| formula | symmetry | system | method | remark | result |
|---|---|---|---|---|---|
| InAs₂AlN₄ | No. 156 | - | PET-OMAD-S (machine-learned potential) | - | V/N 14 Å³ per atom |
| PtRu₃SiGe₃ | No. 6 | - | PBE | - | crystal density 10.25 g/cc; average nearest-neighbour interatomic distance 2.485 Å; a-axis length 5.870 Å; unit cell dimension b 3.140 Å; length of lattice vector c 6.540 Å; β angle of the conventional unit cell 90.82 degrees |
| 9R Li | No. 166 | uniaxial strain ε = -1% along [0001] | PET-MAD-S 1.6 (machine-learned potential) | - | wavenumber of the lowest-lying optical phonon at the Brillouin zone centre (negative if imaginary) 116.1 cm⁻¹ |
| HfZrSn₂O₈ | No. 35 | - | MACE-MPA-0+D3(BJ) (machine-learned potential) | - | formation energy from the elements -2.7 eV/atom |
| ZnPbS₂ | No. 123 | - | PET-OMat-S (machine-learned potential) | - | C44 21.31 GPa; ν (Hill average) 0.271; isotropic aggregate VP 3.835 km/s; speed of sound (shear waves, polycrystal) 2.150 km/s; Debye temperature ΘD from the average sound velocity 252.5 K |
| A15 Mo₃Os | No. 223 | (001) biaxial strain, ε = +2.4% | r2SCAN | without LO-TO splitting | highest-frequency Γ mode without LO–TO splitting 254 cm⁻¹ |
| WMoO6 | - | sheet, +2.4% uniaxial strain along a shortest lattice vector, other dimensions held | HSE06@PBE | - | calculated Eg (direct) 3.719 eV |
| InAlPSb | No. 25 | (001) biaxial strain, ε = -2% | GW (G0W0 from PBE) | - | calculated Eg 0.6 eV |